Calculated properties

ScAl3 (Pm-3m), L1_2 structure, uniaxial tension along [211], all other stress components relaxed; RPBE; true stress at 15% tensile strain: 11.2 GPa
fluorinated monoclinic HfO2(-111), with 18.3 F per nm², C atom (bonded to O and Co; C-O 1.14 Å, C-Co 1.73 Å) of intact adsorbed CoCp(CO)2, coverage 0.76 per nm²; PBEsol ΔSCF on r2SCAN+rVV10 geometries (remark: its lab check passed, but had no case like this; the surface is metastable, as it has a lower form; a bond of the surface opens); EB(C 1s) (adsorbate-free surface E_vac = 0, calibrated to one experimental line): 293.20 eV
single Mo adatom on Al(111) with Ta in a quarter of its top layer; r2SCAN+rVV10 (remark: this method missed its lab check on metal adatoms; the added element's arrangement is assumed); energy of adsorption from the free atom (negative for stable adsorption): -2.728 eV
Ga-Zn-O in the amorphous phase (Ga:Zn at. ratio 1:2), Ga atom (bonded to 4 O at 1.85 to 1.88 Å), quenched structure 7, no defects; LAK on r2SCAN geometries (remark: such values missed their lab check; a learned potential made the glass); ⁷¹Ga quadrupolar coupling constant C_Q: 11.2 MHz
beta-Si3N4 (P63/m), Ge on Si's site next to Si on N's site, charge +2, spin 1/2, on the N site with 3 Si at a mean 1.74 Å, about Cs symmetry, nucleus: N with 3 Si at 1.73 Å, 5.39 Å from the atom with the most spin, mean of 2 alike; r2SCAN on HSE06 geometries (remark: in a test radical the isotropic part was over 25% off the all-electron value); isotropic hyperfine parameter A_iso of ¹⁴N: 1.36 MHz; nitrogen-14 anisotropic hyperfine parameter (A∥ − a)/2: 0.31 MHz
near-interface Si dangling bond with two C and one N back-bonds at nitrided SiO2 on 4H-SiC(11-20), 0.6 Å into the 4H-SiC from interface 1, total charge 0, reaction: Si-H + NH3 → Si-NH2 + H2; r2SCAN+rVV10 (remark: one path at one site in one model; the bonds that change differ from those named; not checked against measurements); ΔE‡ (forward): 0.87 eV; reverse activation energy: 1.55 eV
anatase TiO2(001) hydroxylated to 4.7 terminal OH groups/nm², C atom (bonded to N and 2 C; C-N 1.37 Å, C-C 1.40 to 1.41 Å) of intact adsorbed benzotriazole, adsorbed at an areal density of 0.78/nm²; r2SCAN+rVV10 (remark: the real surface's full reconstruction is left out); vertical offset Δz from the highest non-H atom of the pre-adsorption surface: 1.9 Å
aqueous transformation of the reactants H2O and In(OH)2(OInCl2(H2O))(H2O) into the products InCl2(OH)(H2O) and In(OH)3(H2O), in pure water, 1 M undissociated molecules, continuum solvation only; DLPNO-CCSD(T)/CBS//B3LYP-D4 plus ωB97M-V/SMD solvation (remark: checked against only a few measurements); ΔG at 25 °C: 41.1 kJ mol⁻¹